Simulation summary

formula; symmetry; system; functional; atomic volume [Å3/atom]
face-centered cubic Rn; -; started as R-3m; r²SCAN+D3(BJ); 66.2
In₃AlSb₂As₂; P3m1; -; optB86b-vdW; 30.7
Eu₃SnZnTe₅; R3m; -; GGA-PBEsol; 30.5
PdAu₅Ag₄; Cmmm; -; r²SCAN+rVV10; 16.8